Simulation summary

| crystal | symmetry | theory | remark | mixing enthalpy with respect to P4mm Ru<sub>3</sub>Mo<sub>3</sub>Ni<sub>2</sub> and P4mm Ru<sub>3</sub>Ta<sub>3</sub>Ni<sub>2</sub> [meV per atom] |
|---|---|---|---|---|
| Ru6TaMo5Ni4 | Fmm2 | r²SCAN+rVV10 | doubtful: it includes the strain energy of another functional's geometry | -6.322 |
| orthorhombic Ru-Ta-Mo-Ni compound Ru<sub>6</sub>Ta<sub>3</sub>Mo<sub>3</sub>Ni<sub>4</sub> | Fmm2, orthorhombic | r²SCAN+rVV10 | doubtful: it includes the strain energy of another functional's geometry | -28.07 |